Simulation summary

| formula | symmetry | case | theory | remark | surface energy per unit area [J/m^2] | experiment |
|---|---|---|---|---|---|---|
| LaLuO3 | Pnma | (001) surface, 8.7 Å film | GGA-PBEsol | - | 1.14 | - |
| Mg3Zn2O5 | C2/m | (100) surface, 4.3 Å film | LDA | doubtful: it includes the strain energy of another functional's geometry | 3.16 | - |
| ZrS | P4/nmm | (001) surface, 21.4 Å film | LDA | - | 0.52 | - |
| 9R Li | R-3m | (11-20) surface, 4.6 Å film | GGA-PBEsol | - | 0.50 | - |
| trigonal Nb2CN (10-10) surface | P-3m1, no. 164 | 5.2 Å thick layer | GGA-PBEsol | - | 2.59 | - |
| TiSiC2 | P3m1 | (11-20) surface, 6.5 Å film | PET-OMat-S (machine-learned potential) | - | 1.79 | - |
| IrNiSi2 | Pmc21 | (010) surface, 11.9 Å film | GGA-PBE | - | 2.59 | - |
| TiMoN2 | P-3m1 | (10-10) surface, 4.9 Å film | GGA-PBE | doubtful: it includes the strain energy of another functional's geometry | 1.86 | - |
| rock-salt InP | Fm-3m | (001) surface, 13.8 Å film | GGA-PBEsol | doubtful: it includes the strain energy of another functional's geometry | 0.51 | InP (F-43m): surface energy = 0.86 J/m² (single crystal, (110) face, indentation bend fracture) |
| w-BN | P63mc | (11-20) surface, 7.7 Å film | CHGNet 0.3.0 (machine-learned potential) | - | 1.23 | - |
| orthorhombic IrSbTe (1 0 0) surface | Pca2_1, no. 29 | 12.8 Å thick layer | MACE-MPA-0 (machine-learned potential) | - | 0.83 | - |
| tetragonal BaCoFeAs2 (1 0 0) surface | I-4m2, no. 119 | 5.8 Å thick layer | CHGNet 0.3.0 (machine-learned potential) | - | 0.62 | - |